DFT results

r²SCAN gives hcp zinc in P6_3/mmc a resistivity from phonons at 300 K (in the basal plane) of 5.797 μΩ cm, a resistivity from phonons at 300 K (along c) of 6.772 μΩ cm, an electron-phonon coupling constant λ of 0.437 and an electrons' mean free path at 300 K of 16.92 nm. When it is measured, the resistivity is 5.8 μΩ cm (in the basal plane, heading says room temperature, text says near 0 C), the resistivity is 6.1 μΩ cm (single crystal, along c) and the electron–phonon coupling constant is 0.38 (hcp).
GGA-PBEsol predicts that rock-salt tantalum carbide in Fm-3m (+2.4% strain applied along the [001] axis) has a resistivity from phonons at 300 K (in the basal plane) of 15.30 μΩ cm, an electron-phonon coupling constant λ of 0.869 and an electrons' mean free path at 300 K of 4.199 nm. Experimentally, unstrained TaC (Fm-3m) has an electron–phonon coupling constant of 0.62. Experimentally, unstrained TaC (cubic face-centered, Fm-3m) has a resistivity of 24 μΩ cm.